Calculations on orthorhombic Sc3Mo in Pnma, No. 62 with DFT-r2SCAN yield a mean Bader basin volume V_Bader of Sc of 14.8 Å^3 and a mean Bader basin volume V_Bader of Mo of 44.1 Å^3. Calculations on cubic Ca6PuO8 in Fm-3m, No. 225 with r²SCAN+U yield an energy above the hull (EAH) of 81 meV/atom and a mass density of 4.53 g/cc. With DFT-r2SCAN, we obtain for orthorhombic Ca2Ir2Sn in Immm, No. 71 a R(450 nm) of 43 %, a R(550 nm) of 45 %, a R(633 nm) of 50 % and a R(650 nm) of 49 %. With DFT-r2SCAN, we obtain for orthorhombic La5Co2Al2 in Pbam, No. 55 a nearest-neighbour La–Co distance of 2.38 angstrom, a nearest-neighbour Co–Al distance of 2.60 angstrom and a nearest-neighbour La–La distance of 3.06 angstrom. With DFT-r2SCAN, we obtain for Ag3SbS4 in I-42m a nearest-neighbour Sb–S distance of 2.38 angstrom and a nearest-neighbour Ag–S distance of 2.54 angstrom. Calculations on SrPdAlSi2 in I-4m2 with DFT-r2SCAN yield an electric field gradient Vzz at Si of 1.92 ×10²¹ V/m² and an electric field gradient asymmetry η at the silicon nucleus of 0.05. With r²SCAN+rVV10, we obtain for tetragonal RbKFe2P2 in P4mm, No. 99 an occupation n_3p per P atom of 4.2 and a centre of gravity of the occupied P 3p states with respect to the Fermi energy of -3.62 eV. Calculations on orthorhombic K2FeO4 (potassium ferrate) in Pnma, No. 62 with r²SCAN+U yield a first-order pressure coefficient of the electronic gap of -8.4 meV/GPa, a theoretical volume deformation potential of the band gap aV of 0.26 eV, a theoretical rate of change of the minimum vertical gap with the natural logarithm of volume of 0.31 eV, a normalized volume derivative of the magnetic moment, (V/M)(dM/dV) of 0.07 and a hydrostatic bulk modulus of 31.3 GPa. With DFT-r2SCAN, we obtain for PdPt2Sn4 in R-3m a formation energy of -0.5 eV atom⁻¹. With DFT-r2SCAN, we obtain for rhombohedral LaLuO3 (lanthanum lutetium oxide) in R-3, No. 148 a first-order pressure coefficient of the electronic gap of 0.0 meV/GPa, a theoretical volume deformation potential of the band gap aV of 0.00 eV and a hydrostatic bulk modulus of 126 GPa. With DFT-r2SCAN, we obtain for hexagonal Ba3Cu2Zn4 in P-6m2, No. 187 a real part of the dielectric function at 633 nm of -11 and an imaginary dielectric function ε2(633 nm) of 10. With DFT-r2SCAN, we obtain for tetragonal TiFeGa2 in P4/mmm, No. 123 a Ti 3d PDOS at EF (states/eV/Ti atom) of 0.50, a Fe 3d PDOS at EF (states/eV/Fe atom) of 0.34, a Ga 4s PDOS at EF (states/eV/Ga atom) of 0.008 and a Ga 4p PDOS at EF (states/eV/Ga atom) of 0.092. Calculations on trigonal Y2MgPd3 in P-3m1, No. 164 with DFT-r2SCAN yield a R(450 nm) of 34 %, a R(550 nm) of 52 %, a R(633 nm) of 74 % and a R(650 nm) of 76 %. With r²SCAN+U, we obtain for monoclinic Ra2Cu(PO4)2 in C2/m, No. 12 an energy above the hull (EAH) of 0.0 meV/atom, a mass density of 5.30 g/cc and a formation energy per atom including spin-orbit coupling of -2.723 eV atom⁻¹. With DFT-r2SCAN, we obtain for 121Sb Mössbauer spectroscopy of orthorhombic La2AgSbS5 in Cmc2_1, No. 36 a Sb isomer shift δ (vs. InSb) of -7.97 mm/s, an electric quadrupole interaction parameter eQV_zz for antimony of 1.37 mm/s, an electric field gradient Vzz at Sb of -3.13 ×10²¹ V/m² and an electric field gradient asymmetry η at the antimony nucleus of 0.53. With DFT-r2SCAN, we obtain for tetragonal Fe2MnSn in I4mm, No. 107 an occupation n_3d per Fe atom of 6.8, a centre of gravity of the occupied Fe 3d states with respect to the Fermi energy of -2.78 eV, an occupation n_3d per Mn atom of 5.7, a centre of gravity of the occupied Mn 3d states with respect to the Fermi energy of -3.02 eV, an occupation n_5s per Sn atom of 1.4 and a centre of gravity of the occupied Sn 5s states with respect to the Fermi energy of -8.78 eV. With DFT-r2SCAN, we obtain for SrLa2In3 in P4/mmm a CIELAB lightness of 83, a CIELAB a* of -2, a colour coordinate b* of 3 and a C* of 4. With DFT-r2SCAN, we obtain for tetragonal Pd8In2Se in P4/mmm, No. 123 (remark: metallic, and in good metals electrons carry most of the heat) an electronic thermal conductivity from the Wiedemann–Franz law at 300 K of 30 W/(m K), a bulk-to-shear modulus ratio of 2.96, a longitudinal elastic wave velocity (vl) of 4.53 km/s, a speed of sound (transverse waves) of 2.19 km/s, a Debye-averaged speed of sound of 2.46 km/s, a ΘD of 289 K and a κL,min of 0.77 W/(m K). Calculations on tetragonal CsK2OCl in P4/mmm, No. 123 with r²SCAN+rVV10 yield a DOS effective mass md* of the conduction band of 0.44 m_0, an effective density of states in the conduction band at 300 K of 7.3e+18 cm^-3, an energy separation between the two lowest conduction bands of 1.12 eV, a mh of 0.99 m_0, a valence band DOS mass of 3.3 m_0 and an effective DOS Nv (T = 300 K) of 1.5e+20 cm^-3. Calculations on tetragonal CaScBi in I4/mmm, No. 139 with r²SCAN+rVV10 yield a total DOS at the Fermi energy calculated with SOC of 0.46 per eV per atom. With DFT-r2SCAN, we obtain for inverse Heusler Mn2RhGa in F-43m a normalized volume derivative of the magnetic moment, (V/M)(dM/dV) of 0.67 and a hydrostatic bulk modulus of 132 GPa. With DFT-r2SCAN, we obtain for rhombohedral LaScAs2 in R-3m, No. 166 a reflectance trough wavelength of 440 nm and a reflectance at the local minimum of the reflection spectrum of 37 %. With DFT-r2SCAN, we obtain for Hf3Al4C6 in R-3m a Hf 5d PDOS at EF (states/eV/Hf atom) of 0.12, an Al 3p PDOS at EF (states/eV/Al atom) of 0.015 and a C 2p PDOS at EF (states/eV/C atom) of 0.21. Calculations on trigonal Gd2SiBr2 in P-3m1, No. 164 with r²SCAN+rVV10 yield a formation energy of -1.5 eV atom⁻¹. With DFT-r2SCAN, we obtain for BaPt2GaGe in I4mm an Im ε_inter at ħω = 3 eV of 9.8 and an Im ε_inter at ħω = 5 eV of 5.4. With DFT-r2SCAN, we obtain for tetragonal Sr2Mg3GaSn4 in P-4m2, No. 115 a volume-normalized absorption cross section of a small nanosphere in water (400–700 nm) of 11 μm²/μm³ and a volume-normalized absorption cross section of a small nanosphere in water (700–1350 nm) of 5.9 μm²/μm³. Calculations on hexagonal InW3O9 in P6mm, No. 183 with DFT-HSE06 yield a theoretical band gap Eg of 0.0 eV. With DFT-r2SCAN, we obtain for YTaN2 in R-3m a R(450 nm) of 63 %, a R(550 nm) of 77 %, a R(633 nm) of 80 % and a R(650 nm) of 81 %. Calculations on Li3SmDy2S6 in C2/m with DFT-r2SCAN yield a nearest-neighbour Li–S distance of 2.69 angstrom, a nearest-neighbour Dy–S distance of 2.73 angstrom and a nearest-neighbour Sm–S distance of 2.78 angstrom. Calculations on monoclinic Sr2HfSnO6 in P2_1/c, No. 14 with DFT-r2SCAN yield a theoretical direct band gap of 5.05 eV and a bandgap calculated with spin–orbit coupling (SOC) of 5.00 eV. With DFT-r2SCAN, we obtain for rhombohedral NiTi3Te6 in R-3, No. 148 an abs(m_spin) on Ni (SOC) of 0.73 μ_B and a total spin moment (SOC included) of 0.31 μB per formula unit. With r²SCAN+rVV10 shifted to the HSE06 gap, we obtain for PdTcO5 in P1 a refractive index at 589 nm at 12° to the c axis of 2.14, an index of refraction at 589 nm approximately perpendicular to the bc-plane of 2.31 and an index of refraction along b at a wavelength of 589 nm of 4.13.